DFT results

Compound & Case & Functional & Shortest bond from adsorbate O to surface Pt [Å] & Largest change in O-O bond length on adsorption [Å] \\
\hline
O2 on p(2×2)-O/Pt(111), 0.25 ML O in fcc hollows & undissociated, 0.94 molecules/nm² & r²SCAN+rVV10 & 2.10 & 0.038 \\